H(i) diffusion in Ni3Si [Pm-3m, cubic] (tunneling neglected, 1 bar H2, assuming a dilute solution and no compound formation) was studied in RPBE + harmonic transition-state theory on rescaled r2SCAN geometries and vibrations (remark: not checked against measurements), where its base-10 logarithm of the permeability in atoms per meter per second at 100 °C equals 2.3, its base-10 logarithm of the permeability in atoms per meter per second at 400 °C equals 10.1 and its base-10 logarithm of the permeability in atoms per meter per second at 800 °C equals 13.7.

Within r2SCAN+rVV10, Y-doped rutile TiO2 with 2 Y replacing Ti and 1 O vacancy per 12 formula units (lowest-energy configuration found, relaxed to zero stress, space group P1, parent rutile axes with a ≤ b) (remark: this method missed its lab check; the rutile cell can't hold a distortion that may lower it; functionals disagree on whether it's polar; the soft mode is very sensitive to the pseudopotentials; the cell is polar, so this may be a frozen ferroelectric's response; undoped rutile TiO2 comes out much too soft) is found to have a soft phonon frequency for polarization along a of 76 cm^-1, a soft-mode frequency along the b axis of 37 cm^-1, a soft-mode frequency along the c axis of 233 cm^-1, a fraction of the a-axis ionic permittivity due to the soft mode of 0.13, a relative contribution of the soft mode to the lattice dielectric constant along b of 0.15 and a fractional soft-mode contribution to ε_ion along c of 0.10.

the gas-phase ion-pair formation e⁻ + TeMeBr → TeMe⁺ + Br⁻ + e⁻ was studied in r2SCAN-D4//ωB97X-D3(BJ) (remark: not checked against measurements), where its thermochemical threshold at 0 K equals 7.18 eV.

An In atom (bonded to 5 O; 3.99 Å from the defect) (the higher in coupling of 2 such) at an O vacancy (charge 0; the missing O was bonded to 4 In; nearest metals In at 2.0 Å, In at 2.0 Å, In at 2.4 Å, In at 2.7 Å and In at 4.0 Å) in amorphous In2O3 was studied in HSE06 on r2SCAN geometries (remark: such values missed their lab check, which had only other elements; a learned potential made the glass; it may ionize in a larger cell; the sign means little, as η is near 1), where its ¹¹⁵In quadrupolar coupling constant C_Q equals -170 MHz.